First-principles data

- (010)-oriented ordered GaAs0.8Sb0.2 surface (No. 8), 4.1 Å film: PET-MAD-S 1.6 (machine-learned potential) surface energy per unit area 0.52 J/m^2
- (11-20)-oriented ordered Mg0.5Zn0.5O surface (No. 166), 6.0 Å film: DFT (PBEsol) E_vac − E_CBM 3.85 eV
- H4MnO2BrCl (No. 8): RPBE (remark: doubtful) average electron effective mass 2.19 m_0
- Zr3Hf3CN5 (No. 157): DFT (PBEsol) average DOS within approximately ±0.4 eV of the Fermi level 0.258 states/eV per atom, E_mix (ref. HfZrN2 and HfZrC2, both P-6m2) -2.913 meV atom⁻¹
- Sc4Y2O9 (R3), neutral Sc vacancy (5-fold site), 60-atom cell, from the pure elements: DFT (PBEsol) formation energy E_f 11.37 eV
- FeLaSi (No. 129), neutral Fe(i), 24-atom cell: r2SCAN meta-GGA largest displacement magnitude among host-lattice atoms 0.283 Å
- MoW3Se6Te2 (No. 156), As(Te) (site 2 of 2), 1 in 8: PBE+D3(BJ) substitutional energy 0.44 eV
- ZnCo2MnF8 (No. 6): DFT (PBEsol) (remark: doubtful: it includes the strain energy of another functional's geometry) E_mix (ref. Co3ZnF8 and Mn3ZnF8, both P2/m) 2.992 meV atom⁻¹
- ordered In0.5Al0.5Sb (No. 115), Ge(Sb), 1 in 16: DFT (PBE) calculated max. energy gap near EF 0.654 eV, calculated E_LUMO − E_HOMO 0.000 eV
- (100)-oriented ordered Hf0.5Ti0.5O2 surface (No. 12), 12.1 Å film: DFT (PBEsol) E_vac − E_CBM 3.75 eV
- (001)-oriented Pd surface (No. 227), 6.6 Å film: DFT (PBEsol) work function 5.02 eV; vs experiment: Pd (fcc (A1), Fm-3m): work function = 4.99 eV
- BiSb3Te6 (No. 8): PBE+D3(BJ) mean interlayer d-spacing 9.980 Å